Calculated properties

r²SCAN+rVV10//rev-vdW-DF2 run on BHF2/Mo(110) (remark: the same calculation in rev-vdW-DF2 missed its lab check on binding energies) finished: harmonic free energy of adsorption at 10 Pa and 200 °C = -0.19 eV, harmonic free energy of adsorption at 10 Pa and 300 °C = 0.06 eV, harmonic free energy of adsorption at 10 Pa and 400 °C = 0.31 eV
RPBE//rev-vdW-DF2 run on SiClI3(ads) on Si-terminated MoSi2(112), tetragonal phase (remark: the same calculation in rev-vdW-DF2 missed its lab check on binding energies; an adsorbate has partly split) finished: harmonic free energy of adsorption at 10 Pa and 200 °C = 0.58 eV, harmonic free energy of adsorption at 10 Pa and 300 °C = 0.83 eV, harmonic free energy of adsorption at 10 Pa and 400 °C = 1.08 eV
r²SCAN+rVV10//rev-vdW-DF2 run on H2/Ru(0001) (remark: the same calculation in rev-vdW-DF2 missed its lab check on binding energies) finished: harmonic free energy of adsorption at 10 Pa and 200 °C = 0.24 eV, harmonic free energy of adsorption at 10 Pa and 300 °C = 0.43 eV, harmonic free energy of adsorption at 10 Pa and 400 °C = 0.62 eV